SnIn3Pt3PdTi4Li3 (R3m, rhombohedral) | r2SCAN+rVV10 | density: 9.20 g/cm³ | energy above competing phases: 8 meV/atom | cohesive energy: 4.63 eV/atom
CuAu-I In0.5Al0.5As | r2SCAN+rVV10 | mean linear thermal expansion at 300 K in the full quasi-harmonic approximation by r2SCAN: 4.8 10⁻⁶/K | share of the positive part of the expansion at 300 K that modes with a negative Grüneisen parameter cancel, by r2SCAN with dispersion forces: 22 % | thermoelastic relaxation strength at 300 K by r2SCAN with dispersion forces: 2.74 parts per thousand
AlInSe3 (R3m, rhombohedral) | r2SCAN+rVV10 | volume: 25 Å³/atom
NbBa2TlO6 (R-3m, rhombohedral) | hybrid DFT (HSE06) | magnetic moment: 0.0 μB/atom
In4Ge4O13F (F-43m, cubic) | r2SCAN+rVV10 | density: 6.88 g/cm³ | energy above competing phases: 111 meV/atom | cohesive energy: 4.79 eV/atom | states at Fermi level: 0.07 per eV per atom
Be7O6S (R3, rhombohedral) | DFT (r2SCAN) | calculated band gap: 5.9 eV
ZnTi2N3 (C2/m) | DFT (r2SCAN) | magnetic moment: 0.0 μB/atom
LaCa2Na5N2 (R-3m, rhombohedral) | vdW-DF-cx | density: 2.06 g/cm³ | energy above competing phases: 15 meV/atom | states at Fermi level: 0.38 per eV per atom
Li2CrO3 (C2/c) | r2SCAN+U | largest atomic moment: 1.57 μB | magnetisation: 0.00 T | lead of parallel spins over the best other order: -2 meV per magnetic atom
N2S4O2 (P-1, triclinic) | a model fitted to full electron-phonon transport (PBEsol, on bands fitted to HSE06's) | best power factor with holes, as a mean over directions, by a model fitted to full matrix elements: 0.6 μW/(cm K²)
RhAsSe (P213) | r2SCAN+rVV10 | bulk modulus: 149 GPa
Mg5ZnSb4 (Pm) | Boltzmann equation in r2SCAN | share of the lattice thermal conductivity that is tunnelling between modes at 300 K by the Boltzmann equation in r2SCAN: 24.85 % | ratio of the best direction's lattice thermal conductivity to the worst's at 300 K by the Boltzmann equation in r2SCAN: 1.65 | lattice thermal conductivity in its worst direction at 300 K by the Boltzmann equation in r2SCAN: 0.75 W/(m K) | mean width of the phonons, as a share of their frequency, at 300 K by the Boltzmann equation in r2SCAN: 7.09 % | mean lattice thermal conductivity at 300 K by the Boltzmann equation in r2SCAN: 0.95 W/(m K)
SrO2 (I4/mmm, tetragonal) | DFT (r2SCAN) | density: 4.76 g/cm³ | cohesive energy: 4.58 eV/atom [experimental value: density = 4.78 g/cm³]
Al3TlAs4 (I-42m, tetragonal) | hybrid DFT (HSE06) | calculated band gap: 1.6 eV
cubic inverse perovskite Ca3GeO | r2SCAN+rVV10 | density: 3.37 g/cm³ | energy above competing phases: -25 meV/atom | cohesive energy: 4.49 eV/atom
SnPb6As7 (R-3, rhombohedral) | DFT (r2SCAN) | formation energy: 0.0 eV/atom
Ti4Cu2O (Fd-3m) | r2SCAN, harmonic | top of the phonon spectrum by r2SCAN: 460 cm⁻¹ | lowest phonon among the waves that double the cell (negative if imaginary) by r2SCAN: 82 cm⁻¹ | ratio of the lowest phonon gap's upper edge to its lower (1 if there is no gap) by r2SCAN: 1.03 | harmonic heat capacity per volume at 298 K by r2SCAN: 2.76 MJ/(m³·K)
SbB3O6 (C2, monoclinic) | DFT (r2SCAN) | bulk modulus: 59 GPa
ordered Sc0.125Al0.875N (P3m1, trigonal) | DFT (r2SCAN) | hydrostatic piezoelectric coefficient: 1.6 pC/N | least principal strain coefficient in a field along the polar axis: -3.0 pC/N | largest piezoelectric shear coefficient: 8.9 pC/N | largest coupling of a shear thickness vibration: 9.4 %
WCoYO6 (Pna2_1, orthorhombic) | r2SCAN+rVV10 | magnetic moment: 0.0 μB/atom
YScO4 (Cm, monoclinic) | hybrid DFT (HSE06) | calculated least direct gap: 5.63 eV
NiCo3Ac3BaC8 (P4_1, tetragonal), temperature: 600, bands: hse06, carriers: electrons, doping: 19 | strained cells' levels (r2SCAN, without spin-orbit coupling) | electrons' deformation potential: 0.8 eV
Sc4YO (Cmcm, orthorhombic) | anisotropic Eliashberg theory in r2SCAN | superconducting temperature by anisotropic Eliashberg theory in r2SCAN, with any correction for spin-orbit coupling: 0.9 K
MgNaRbBr2Cl2 (Pmc2_1, orthorhombic) | DFT (r2SCAN) | calculated band gap: 5.1 eV